| formula | case | theory | shortest Al-Si distance from the solute [Å] | shortest Al-Mo distance from the solute [Å] | Bader charge of the Al solute [e] | Voronoi volume of the Al solute [Å³] |
|---|---|---|---|---|---|---|
| Al substituting for Si at the (103)[010] symmetric tilt grain boundary in C11b MoSi2 | most stable site, one solute atom per 0.99 nm² | r²SCAN | 2.59 | 2.64 | 1.91 | 13.7 |